DFT results

With hybrid DFT (HSE06), we obtain for Be on Ga's site next to a vacancy of N in wurtzite GaN (P63mc) (net spin 1 μB at charge +1 and 0 μB at charge 0) (remark: one charge is never the lowest (negative U)) a ΔQ in the one-dimensional configuration coordinate diagram (+1/0) of 3.59 amu^½ Å and a peak atomic displacement for the +1/0 charge-state pair of 0.24 Å. With HISS, we obtain for Ta on In's site in zinc-blende InP (F-43m) (net spin 1 μB at charge +1 and 2 μB at charge 0) a ΔQ in the one-dimensional configuration coordinate diagram (+1/0) of 1.42 amu^½ Å and a peak atomic displacement for the +1/0 charge-state pair of 0.04 Å. Calculations on N on O's site next to a vacancy of Zn in wurtzite ZnO (P63mc) (net spin 2 μB at charge +1 and 1 μB at charge 0, in a metastable form at charge +1) with DFT (r2SCAN) (remark: one charge is never the lowest (negative U)) yield a ΔQ in the one-dimensional configuration coordinate diagram (+1/0) of 3.36 amu^½ Å and a peak atomic displacement for the +1/0 charge-state pair of 0.20 Å. Calculations on the H interstitial at SiO2/polar Al0.25Ga0.75N interfaces (a-SiO2, 1.5 Å from interface 1 on metal-polar Al0.25Ga0.75N(0001), 1 O neighbours for q = +1, 1 Ga neighbours for q = -1) with hybrid DFT (HSE06) (remark: one site in one model; this method missed its lab check; includes rebonding) yield a ΔQ = (Σ m_i ΔR_i²)^½ between charge states +1 and -1 of 20.1 amu^½ Å. With hybrid DFT (HSE06), we obtain for Al incorporated on the Y sublattice in cubic O3Y2 (Ia-3) (at the Y site with 6 O neighbors (average distance 2.28 Å), spin moment 2 μB in the +2 charge state and 1 μB in the +1 charge state) a ΔQ in the one-dimensional configuration coordinate diagram (+2/+1) of 2.60 amu^½ Å and a peak atomic displacement for the +2/+1 charge-state pair of 0.15 Å. Calculations on an interface-adjacent H interstitial in the Al2SiO5/GaN(0001) heterostructure (in GaN, 1.8 Å from the Ga-face GaN(0001)/Al2SiO5 interface (no. 1), bonded to 1 N for q = +1 and 1 Ga for q = -1) with hybrid DFT (HSE06) (remark: one site in one model; its depth differs with its charge; this method missed its lab check; includes rebonding) yield a ΔQ = (Σ m_i ΔR_i²)^½ between charge states +1 and -1 of 11.5 amu^½ Å. With HISS, we obtain for Mg incorporated on the Al sublattice in AlN (total magnetization (μB): 1 for q = 0, 0 for q = -1) a ΔQ in the one-dimensional configuration coordinate diagram (0/-1) of 1.34 amu^½ Å and a peak atomic displacement for the 0/-1 charge-state pair of 0.17 Å. With HISS, we obtain for Co incorporated on the Zn sublattice in zinc blende SZn (F-43m) (total magnetization (μB): 3 for q = 0, 2 for q = -1) a ΔQ in the one-dimensional configuration coordinate diagram (0/-1) of 1.91 amu^½ Å and a peak atomic displacement for the 0/-1 charge-state pair of 0.13 Å. With hybrid DFT (HSE06), we obtain for the complex formed by an In monovacancy and Al incorporated on the Zn sublattice in GaInO4Zn (P2/m) (cations ordered, In site, first shell of 6 O with mean distance 2.19 Å, m_tot = 1 μB at q = +1 and 2 μB at q = 0, metastable (not lowest-energy) state at q = +1) (remark: the same atoms are lower as another defect; may be a broken-symmetry spin state; one charge is never the lowest (negative U); the spin is unsure) a ΔQ in the one-dimensional configuration coordinate diagram (+1/0) of 3.38 amu^½ Å and a peak atomic displacement for the +1/0 charge-state pair of 0.22 Å. With DFT (r2SCAN), we obtain for Se on C's site in C (Fd-3m) (net spin 0 μB at charge 0 and 1 μB at charge -1, in a metastable form at charge 0) (remark: one charge would lose its carrier to a band) a ΔQ in the one-dimensional configuration coordinate diagram (0/-1) of 2.44 amu^½ Å and a peak atomic displacement for the 0/-1 charge-state pair of 0.23 Å. With HSE06+D3(BJ), we obtain for interstitial O near the interface of amorphous HfO2 on monolayer WSe2 (0.1 Å into the monolayer WSe2 from interface 1, bonded to 1 Hf + 1 Se at charge 0, bonded to 3 Hf at charge -2) (remark: one site in one model; one charge is only metastable; includes a wider rearrangement of the stack; the defect moves or rebonds away from this site; not converged with the cell's size; its depth differs with its charge; this method missed its lab check; includes rebonding) a ΔQ = (Σ m_i ΔR_i²)^½ between charge states 0 and -2 of 31.4 amu^½ Å. With DD-r²SCAN, we obtain for the complex formed by the H interstitial and a native C interstitial in 4H-CSi (spin state with total moment 1 μB for defect charge 0 and 0 μB for defect charge -1, metastable form of the defect at charge -1) a ΔQ in the one-dimensional configuration coordinate diagram (0/-1) of 0.60 amu^½ Å and a peak atomic displacement for the 0/-1 charge-state pair of 0.05 Å. With DD-r²SCAN, we obtain for the complex formed by Si on the N site and Al incorporated on the Si sublattice in beta-N4Si3 (P63/m) (N site, CN = 3 (Si), d_avg = 1.73 Å, M = 1 μB (q = +3), 0 μB (q = +2), metastable at q = +3) (remark: it has rearranged away from the named sites; one charge is never the lowest (negative U)) a ΔQ in the one-dimensional configuration coordinate diagram (+3/+2) of 1.42 amu^½ Å and a peak atomic displacement for the +3/+2 charge-state pair of 0.13 Å. With HISS, we obtain for the complex formed by an O monovacancy and Ga incorporated on the Hf sublattice in HfO4Zr (Pc) (at an O site coordinated by 2 Hf and 1 Zr (mean distance 2.11 Å), magnetic moment 1 μB in charge state +2 and 0 μB in charge state +1) a ΔQ in the one-dimensional configuration coordinate diagram (+2/+1) of 3.62 amu^½ Å and a peak atomic displacement for the +2/+1 charge-state pair of 0.30 Å. Calculations on interstitial Fe in α-Al2O3 (R-3c) (net spin 1 μB at charge +3 and 0 μB at charge +2) with HISS (remark: the spin is unsure) yield a ΔQ in the one-dimensional configuration coordinate diagram (+3/+2) of 1.07 amu^½ Å and a peak atomic displacement for the +3/+2 charge-state pair of 0.08 Å. Calculations on V_Si near the SiO2/4H-SiC(11-20) interface (d = 0.7 Å into 4H-SiC (interface 1), bonds to 3 C + 1 O) with hybrid DFT (HSE06) (remark: one site in one model; the defect moves or rebonds away from this site; includes a wider rearrangement of the stack; its rebonding leaves an atom further out short of a bond; this method missed its lab check; includes rebonding) yield a ΔQ = (Σ m_i ΔR_i²)^½ between charge states +1 and -1 of 12.6 amu^½ Å. With hybrid DFT (HSE06), we obtain for the oxygen vacancy (V_O) close to the interface of ZnO(11-20) with amorphous Al2O3 (interface 2, 2.4 Å into ZnO, 4×Zn coordination) (remark: one site in one model; not converged with the cell's size; this method missed its lab check; includes rebonding) a ΔQ = (Σ m_i ΔR_i²)^½ between charge states +2 and 0 of 11.1 amu^½ Å. With DFT (r2SCAN), we obtain for Ir on Ti's site in tetragonal SrTiO3 (I4/mcm) (net spin 2 μB at charge +1 and 1 μB at charge 0) (remark: depends on the cell's size; may include a distortion of the host itself) a ΔQ in the one-dimensional configuration coordinate diagram (+1/0) of 1.44 amu^½ Å and a peak atomic displacement for the +1/0 charge-state pair of 0.07 Å. With DD-r²SCAN, we obtain for C incorporated on the O sublattice in hexagonal La2O3 (P-3m1) (spin state with total moment 0 μB for defect charge +4 and 1 μB for defect charge +3, metastable form of the defect at charge +3) (remark: it has rearranged away from the named sites; one charge is never the lowest (negative U)) a ΔQ in the one-dimensional configuration coordinate diagram (+4/+3) of 3.39 amu^½ Å and a peak atomic displacement for the +4/+3 charge-state pair of 0.14 Å. Calculations on the complex formed by the F interstitial and a Pt substitutional in Si (spin state with total moment 0 μB for defect charge +1 and 1 μB for defect charge 0, metastable form of the defect at charge +1) with DFT (r2SCAN) yield a ΔQ in the one-dimensional configuration coordinate diagram (+1/0) of 1.49 amu^½ Å and a peak atomic displacement for the +1/0 charge-state pair of 0.09 Å. Calculations on an O vacancy near the interface of monoclinic ZrO2(001) on amorphous SiO2 (6.2 Å into the amorphous SiO2 from interface 2, at a site bonded to 2 Si) with hybrid DFT (HSE06) (remark: one site in one model; includes a wider rearrangement of the stack; not converged with the cell's size; this method missed its lab check; includes rebonding) yield a ΔQ = (Σ m_i ΔR_i²)^½ between charge states +2 and 0 of 17.8 amu^½ Å. With hybrid DFT (HSE06), we obtain for the N interstitial in c-In2O3 (total magnetization (μB): 0 for q = +3, 1 for q = +2) a ΔQ in the one-dimensional configuration coordinate diagram (+3/+2) of 4.29 amu^½ Å and a peak atomic displacement for the +3/+2 charge-state pair of 0.57 Å. With DFT (r2SCAN), we obtain for N incorporated on the O sublattice in HfO2 (Pca21) (at the O site with 3 Hf neighbors (average distance 2.10 Å), spin moment 0 μB in the +3 charge state and 1 μB in the +2 charge state) (remark: it has rearranged away from the named sites) a ΔQ in the one-dimensional configuration coordinate diagram (+3/+2) of 5.28 amu^½ Å and a peak atomic displacement for the +3/+2 charge-state pair of 0.65 Å. Calculations on Co incorporated on the Ti sublattice in rutile O2Ti (P42/mnm) (spin state with total moment 1 μB for defect charge 0 and 2 μB for defect charge -1, metastable form of the defect at charge -1) with HISS (remark: the same atoms are lower as another defect; depends on the cell's size) yield a ΔQ in the one-dimensional configuration coordinate diagram (0/-1) of 2.17 amu^½ Å and a peak atomic displacement for the 0/-1 charge-state pair of 0.19 Å. With DFT (r2SCAN), we obtain for Ir incorporated on the Ga sublattice in GaP (total magnetization (μB): 1 for q = +1, 0 for q = 0) (remark: the spin is unsure) a ΔQ in the one-dimensional configuration coordinate diagram (+1/0) of 3.60 amu^½ Å and a peak atomic displacement for the +1/0 charge-state pair of 0.16 Å. With hybrid DFT (HSE06), we obtain for B incorporated on the Ge sublattice in hexagonal GeO2 (spin state with total moment 2 μB for defect charge +1 and 1 μB for defect charge 0, metastable form of the defect at charge +1) (remark: the same atoms are lower as another defect) a ΔQ in the one-dimensional configuration coordinate diagram (+1/0) of 2.67 amu^½ Å and a peak atomic displacement for the +1/0 charge-state pair of 0.18 Å. Calculations on Fe incorporated on the Ga sublattice in AsGa (total magnetization (μB): 5 for q = 0, 4 for q = -1) with DFT (r2SCAN) yield a ΔQ in the one-dimensional configuration coordinate diagram (0/-1) of 1.05 amu^½ Å and a peak atomic displacement for the 0/-1 charge-state pair of 0.03 Å. With hybrid DFT (HSE06), we obtain for O_i near the SiO2/Si3N4 interface (within amorphous SiO2, 3.0 Å off interface 1, attached to 2 Si in charge state q = 0, to 2 Si in charge state q = -2) (remark: one site in one model; the defect moves or rebonds away from this site; not converged with the cell's size; this method missed its lab check; includes rebonding) a ΔQ = (Σ m_i ΔR_i²)^½ between charge states 0 and -2 of 21.5 amu^½ Å. With DD-r²SCAN, we obtain for Zr incorporated on the Mg sublattice in MgO (total magnetization (μB): 1 for q = +1, 2 for q = 0) a ΔQ in the one-dimensional configuration coordinate diagram (+1/0) of 1.12 amu^½ Å and a peak atomic displacement for the +1/0 charge-state pair of 0.11 Å. With hybrid DFT (HSE06), we obtain for Mn incorporated on the Zr sublattice in monoclinic O2Zr (P21/c) (total magnetization (μB): 4 for q = +1, 3 for q = 0) (remark: the spin is unsure) a ΔQ in the one-dimensional configuration coordinate diagram (+1/0) of 2.69 amu^½ Å and a peak atomic displacement for the +1/0 charge-state pair of 0.18 Å. With HISS, we obtain for the complex formed by a C substitutional and a Bi substitutional in Ge (total magnetization (μB): 1 for q = 0, 0 for q = -1) a ΔQ in the one-dimensional configuration coordinate diagram (0/-1) of 1.63 amu^½ Å and a peak atomic displacement for the 0/-1 charge-state pair of 0.20 Å. With hybrid DFT (HSE06), we obtain for an O vacancy near the interface of amorphous ZrO2 on amorphous Al2O3 (0.1 Å into the amorphous Al2O3 from interface 1, at a site bonded to 2 Al + 1 Zr) (remark: one site in one model; includes a wider rearrangement of the stack; not converged with the cell's size; a lower structure may be missing; this method missed its lab check; includes rebonding) a ΔQ = (Σ m_i ΔR_i²)^½ between charge states +2 and 0 of 20.8 amu^½ Å.